Simulation summary

crystal, system, method, result
Rh in place of one Si atom in the top plane of the Si/Ti-terminated C54-TiSi2(131) surface, axes a < b < c, rev-vdW-DF2, Rh height above the topmost atoms of the clean surface -0.01 Å; off-site relaxation distance of rhodium 0.23 Å; d_min(Rh–Ti) 2.52 Å; d_min(Rh–Si) 2.56 Å; q_Bader(Rh) -0.89 e; Δr_max (host atoms) 0.19 Å
Rh substituted for a single top-layer Si atom at the Ru/Si-terminated (110) face of CsCl-structured RuSi, -, rev-vdW-DF2, Rh height above the topmost atoms of the clean surface 0.13 Å; off-site relaxation distance of rhodium 0.13 Å; d_min(Rh–Si) 2.63 Å; d_min(Rh–Ru) 2.67 Å; q_Bader(Rh) -0.23 e; Δr_max (host atoms) 0.31 Å
Rh_Si defect in the topmost plane of the Si-terminated (021) surface of ZrSi₂, axes c < a < b, rev-vdW-DF2, Rh height above the topmost atoms of the clean surface 0.03 Å; off-site relaxation distance of rhodium 0.09 Å; d_min(Rh–Si) 2.33 Å; d_min(Rh–Zr) 2.82 Å; q_Bader(Rh) -1.04 e; Δr_max (host atoms) 0.06 Å